Simulation summary

Within r2SCAN+rVV10 shifted to the HSE06 gap, K3Ag3Sb2 (R-3m, no. 166) is found to have a theoretical offset of the absorption onset above the band gap of 0.01 eV, a threshold energy for direct absorption of 10 per micrometer of 2.12 eV, a direct absorption coefficient at 589 nm of 9.5 per μm and an ideal solar cell efficiency η (thickness L = 0.5 μm, direct absorption) of 29.0 %.
Within r2SCAN meta-GGA, PrPt4In (F-43m, no. 216) is found to have a reflectance at a wavelength of 450 nm of 59 %, a reflectance at a wavelength of 550 nm of 60 %, a reflectance at a wavelength of 633 nm of 56 % and a reflectance at a wavelength of 650 nm of 55 %.
Fe2PtAu (Pmmm, no. 47) was studied in r2SCAN meta-GGA, where its electronic density of states at the Fermi level N(E_F) equals 0.49 per eV per atom.
calcite-type VBO3 was studied in r2SCAN+U, where its elastic constant C11 equals 394 GPa, its elastic constant C12 equals 175 GPa, its elastic constant C13 equals 125 GPa, its elastic constant C33 equals 259 GPa, its elastic constant C44 equals 88.5 GPa and its elastic constant C14 equals 17.5 GPa.
Cd2(SeO4)(OH)2 (C2/c, no. 15) was studied in r2SCAN shifted to the HSE06 gap, where its threshold energy for direct absorption of 1 per micrometer equals 4.59 eV, its theoretical offset of the absorption onset above the band gap equals 0.73 eV, its threshold energy for direct absorption of 10 per micrometer equals 5.56 eV, its direct absorption coefficient at 589 nm equals 0.00 per μm and its ideal solar cell efficiency η (thickness L = 0.5 μm, direct absorption) equals 0.0 %.
Within r2SCAN meta-GGA, NaTiVS4 (Cm, no. 8) is found to have an EFG tensor eigenvalue V_zz for Na of -0.72 ×10²¹ V/m², a Na quadrupolar asymmetry parameter η_Q of 0.24, a magnitude of C_Q(Na) of 1.81 MHz, a position of the highest-frequency peak in the sodium NQR spectrum of 0.913 MHz, an EFG tensor eigenvalue V_zz for Ti of -1.72 ×10²¹ V/m² and a Ti quadrupolar asymmetry parameter η_Q of 0.10.
Nb(AsF6)F4 (P-1, no. 2) was studied in r2SCAN+rVV10, where its first-order pressure coefficient of the electronic gap equals 41.9 meV/GPa, its theoretical band gap volume deformation potential equals -0.59 eV, its theoretical a_V (lowest direct gap) equals -0.54 eV and its B equals 14.0 GPa.
Within r2SCAN meta-GGA, La2Ni3GaGe4 (P-4m2) is found to have an absorptive part ε_2 of the interband dielectric function averaged from 800 to 2500 nm of 25.
Within r2SCAN meta-GGA, B2 YIr (Pm-3m, no. 221) is found to have an average volume of yttrium atoms by Bader partitioning of 13.6 Å3 and an average volume of iridium atoms by Bader partitioning of 26.3 Å3.
K3BiSc2Se6 (C2/m, no. 12) was studied in r2SCAN shifted to the HSE06 gap + SOC, where its long-wavelength refractive index equals 2.56, its high-frequency dielectric constant ε_∞ equals 6.57, its refractive index n (λ = 589 nm) equals 2.84, its birefringence Δn at long wavelengths equals 0.261, its birefringence at a wavelength of 589 nm equals 0.407 and its V_d equals 5.5.
Ni4B3 (Pnma, no. 62) was studied in r2SCAN meta-GGA, where its worst-axis ρ_0λ equals 22.6 ×10⁻¹⁶ Ω m².
Within r2SCAN+rVV10 shifted to the HSE06 gap, NaSnBrCl2 (P21/m, no. 11) is found to have a threshold energy for direct absorption of 1 per micrometer of 3.53 eV, a theoretical offset of the absorption onset above the band gap of 0.21 eV, a threshold energy for direct absorption of 10 per micrometer of 3.86 eV, a direct absorption coefficient at 589 nm of 0.00 per μm and an ideal solar cell efficiency η (thickness L = 0.5 μm, direct absorption) of 1.1 %.
NbMn2Pt9 (P4/mmm, no. 123) was studied in r2SCAN meta-GGA, where its bulk modulus K equals 239 GPa.
K2CdPb (Cmcm) was studied in r2SCAN meta-GGA, where its formation energy relative to the convex hull equals 0.0 meV/atom, its cohesion energy equals 1.67 eV atom⁻¹, its mass per unit volume equals 4.26 g/cc and its ΔE_f with SOC equals -0.292 eV atom⁻¹.
Within r2SCAN meta-GGA, SmHP4O12 (P-1, no. 2) is found to have a shear modulus of 31.9 GPa, a Young's modulus of 72.4 GPa, a negative ratio of transverse to axial strain of 0.14, a mass per unit volume of 3.35 g/cc, a B of 27.3 GPa and an elastic anisotropy index Aᵁ of 1.7.
Within r2SCAN meta-GGA, ScFe2Pd9 (P4/mmm, no. 123) is found to have a d ln M/d ln V of 0.16 and a B of 176 GPa.
Bi6Ti3MoO18 (P1, no. 1) was studied in r2SCAN meta-GGA, where its Bi 6s orbital occupancy per atom equals 1.8, its centroid of the occupied Bi 6s PDOS (E_VBM = 0) equals -8.00 eV, its Bi 6p orbital occupancy per atom equals 1.3, its centroid of the occupied Bi 6p PDOS (E_VBM = 0) equals -3.51 eV, its Ti 3d orbital occupancy per atom equals 2.0 and its centroid of the occupied Ti 3d PDOS (E_VBM = 0) equals -3.05 eV.
Rb2La2US6 (C2/m, no. 12) was studied in r2SCAN+rVV10, where its ΔE_f equals -2.06 eV atom⁻¹.
Within r2SCAN meta-GGA, Cr3Ni7 (C2/m, no. 12) is found to have a worst-axis ρ_0λ of 27.3 ×10⁻¹⁶ Ω m².
Within r2SCAN+U, Mg30ZnFeO32 (P4/mmm) is found to have a Zn 3d orbital occupancy per atom of 9.9, a centroid of the occupied Zn 3d PDOS (E_VBM = 0) of -6.04 eV, a Fe 3d orbital occupancy per atom of 6.2, a centroid of the occupied Fe 3d PDOS (E_VBM = 0) of -3.34 eV, an O 2p orbital occupancy per atom of 5.5 and a centroid of the occupied O 2p PDOS (E_VBM = 0) of -3.83 eV.
Within r2SCAN+U, KCoO2 (I-42d, no. 122) is found to have a ΔE_f of -1.42 eV atom⁻¹.
ZrRhPdAu (Pmmm, no. 47) was studied in r2SCAN meta-GGA, where its reflectance at a wavelength of 450 nm equals 68 %, its reflectance at a wavelength of 550 nm equals 64 %, its reflectance at a wavelength of 633 nm equals 61 % and its reflectance at a wavelength of 650 nm equals 60 %.
Li3TiPt4 (I4/mmm, no. 139) was studied in r2SCAN meta-GGA, where its reflectance at a wavelength of 450 nm equals 59 %, its reflectance at a wavelength of 550 nm equals 61 %, its reflectance at a wavelength of 633 nm equals 69 % and its reflectance at a wavelength of 650 nm equals 70 %.
K2Cu2NiF6 (C2/m, no. 12) was studied in HSE06 hybrid DFT, where its theoretical bandgap equals 3.17 eV.